Calculations on an O atom (bonded to 1 In, 2 Ga and 1 Zn at 1.91 to 2.21 Å) in amorphous InGaZnO4 of low density (5.24 g/cm³) (defect-free, quenched sample 1) with r2SCAN meta-GGA (remark: such values missed their lab check; a learned potential made the glass) yield a ¹⁷O quadrupolar coupling constant C_Q of 3.92 MHz and a quadrupolar asymmetry parameter η_Q of 0.51.
Calculations on an O atom (bonded to 3 In; 2.63 Å from the defect) at an O vacancy (charge +2; the missing O was bonded to 4 In; nearest metals In at 2.2 Å, In at 2.3 Å, In at 2.3 Å, In at 2.7 Å and In at 3.6 Å) in amorphous In₂O₃ with r2SCAN meta-GGA (remark: such values missed their lab check; a learned potential made the glass; includes a lasting rearrangement of the glass) yield a ¹⁷O quadrupolar coupling constant C_Q of 5.14 MHz and a quadrupolar asymmetry parameter η_Q of 0.19.
With HSE06 on r2SCAN geometries, we obtain for an O atom (bonded to 2 In and 1 Zn; to 1 In, 1 Ga and 1 Zn without the defect; 2.91 Å from the defect) at an O vacancy holding one H (charge -1; as H on metal; the missing O was bonded to 1 In, 2 Ga and 1 Zn; nearest metals Zn at 1.8 Å, In at 2.2 Å, Ga at 2.4 Å, Ga at 3.1 Å and Zn at 3.4 Å) in amorphous mixed oxide of indium, gallium and zinc in the atomic proportions 1:2:1 (remark: such values missed their lab check; a learned potential made the glass; it may ionize in a larger cell; metals trap two of the electrons, and in HSE06 such forms are almost never as stable as charge +1) a ¹⁷O quadrupolar coupling constant C_Q of 3.45 MHz.
With r2SCAN meta-GGA, we obtain for an O atom (bonded to 2 In, 1 Ga and 1 Zn; 3.50 Å from the defect) at interstitial H (charge -1; as a hydroxyl; nearest metals Ga at 2.4 Å, In at 2.6 Å, Zn at 2.7 Å, In at 2.7 Å and In at 2.9 Å) in amorphous mixed oxide of indium, gallium and zinc in the atomic proportions 3:1:2 (remark: such values missed their lab check; a learned potential made the glass; metals trap two of the electrons, and in HSE06 such forms are almost never as stable as charge +1; includes a lasting rearrangement of the glass) a ¹⁷O quadrupolar coupling constant C_Q of -1.90 MHz and a quadrupolar asymmetry parameter η_Q of 0.81.
With HSE06 on r2SCAN geometries, we obtain for an O atom (bonded to 3 Ga; 3.41 Å from the defect) at an O vacancy holding two H (charge +2; as one H on metal and a hydroxyl; the missing O was bonded to 3 Ga; nearest metals Ga at 1.8 Å, Ga at 1.8 Å, Ga at 2.6 Å, Ga at 3.1 Å and Ga at 3.5 Å) in amorphous Ga2O3 (remark: such values missed their lab check; a learned potential made the glass) a ¹⁷O quadrupolar coupling constant C_Q of 5.32 MHz.
With LAK on r2SCAN geometries, we obtain for an O atom (bonded to 1 In and 2 Ga; 3.33 Å from the defect) at an O vacancy (charge 0; the missing O was bonded to 1 In and 2 Ga; nearest metals Ga at 1.7 Å, Ga at 1.7 Å, In at 2.5 Å, In at 2.9 Å and Ga at 3.2 Å) in amorphous indium gallium oxide with an atomic In:Ga ratio of 1:1 (remark: such values missed their lab check; a learned potential made the glass) a ¹⁷O quadrupolar coupling constant C_Q of 3.52 MHz.
With HSE06 on r2SCAN geometries, we obtain for an O atom (bonded to 2 Ga and 1 Zn; 3.83 Å from the defect) at an O vacancy holding one H (charge -1; as H on metal; the missing O was bonded to 1 Ga and 3 Zn; nearest metals Ga at 1.6 Å, Zn at 1.6 Å, Ga at 2.0 Å, Ga at 3.2 Å and Ga at 3.3 Å) in amorphous mixed oxide of indium, gallium and zinc in the atomic proportions 1:3:2 (remark: such values missed their lab check; a learned potential made the glass; it may ionize in a larger cell; metals trap two of the electrons, and in HSE06 such forms are almost never as stable as charge +1) a ¹⁷O quadrupolar coupling constant C_Q of 5.05 MHz.
Calculations on an O atom (bonded to 1 In, 1 Ga and 1 Zn at 1.79 to 2.13 Å) in amorphous mixed oxide of indium, gallium and zinc in the atomic proportions 1:1:2 (quenched sample no. 2, free of defects) with LAK on r2SCAN geometries (remark: such values missed their lab check; a learned potential made the glass) yield a ¹⁷O quadrupolar coupling constant C_Q of 5.26 MHz.